Calculated properties

crystal; space group; functional; calculated band-gap energy [eV]
C2NaO6Y; P222, no. 16; r²SCAN; 5.56
Cl6Fr2Hf; Fm-3m, no. 225; HSEsol; 5.58